Calculated properties

crystal	space group	theory	plasma frequency [eV]	rms Fermi velocity [×10⁵ m/s]	resistivity times mean free path [×10⁻¹⁶ Ω m²]	lowest plasma frequency [eV]	highest plasma frequency [eV]	resistivity times mean free path along best axis [×10⁻¹⁶ Ω m²]
TbScGe	I4/mmm, no. 139	r2SCAN	2.28	2.92	29.5	1.52	2.57	23.3
FeRh4Zn2Ge	P4/mmm, no. 123	r2SCAN	4.21	7.27	21.8	4.00	4.31	20.2
BaNiIn3	I4mm, no. 107	r2SCAN	4.57	5.85	14.6	4.15	4.76	13.2
Ti2ON	P4/mmm, no. 123	r2SCAN	6.53	5.49	6.62	6.37	6.61	6.54
CrZrTe4	P2/m	r2SCAN+rVV10	3.10	5.25	28.9	2.45	3.62	22.2
Hf3Zr2NbN6	C2/m, no. 12	r2SCAN	5.73	7.29	11.6	5.01	6.29	10.0
Mg3Cu8In	R3m, no. 160	r2SCAN	6.21	7.25	10.5	5.97	6.67	9.10
Co2Ir	Pnma, no. 62	r2SCAN	5.20	3.79	7.91	5.10	5.32	7.04
CaLaMg17	R3m, no. 160	r2SCAN	3.09	4.73	25.8	3.06	3.14	25.2
PdSi2	Cmce, no. 64	r2SCAN	4.80	6.40	15.6	3.67	5.35	13.8
HfIrPtZn	I-4m2	r2SCAN	5.75	8.68	13.1	3.48	8.66	5.93
Pd2AgSe	Cmcm, no. 63	r2SCAN	4.67	5.15	12.6	4.18	5.03	11.2